| crystal | symmetry | method | density of states at the Fermi level [per eV per atom] |
|---|---|---|---|
| FrCrVF6 | Imma | r2SCAN+U | 0.16 |
| NbIr4Al3 | P4/mmm | r²SCAN | 0.22 |
| W3Pt11 | Amm2 | r²SCAN | 0.65 |
| La4GaSbO | Cmcm | r2SCAN+rVV10 | 0.66 |
| BaPd4Pt | Cmmm | r²SCAN | 0.84 |
| La8RhPt5 | I-4 | r²SCAN | 1.05 |
| Sc8CTe4S3 | R-3m | r²SCAN | 0.37 |
| MgNi2Sn4 | R-3m | r²SCAN | 0.33 |
| La3Ir2 | R-3c | r²SCAN | 0.43 |
| TaIr2Zn | I4/mmm | r²SCAN | 0.25 |
| Pd2CrSe4 | P4122 | r²SCAN | 0.38 |
| Co5Pt4 | I4/mmm | r²SCAN | 0.56 |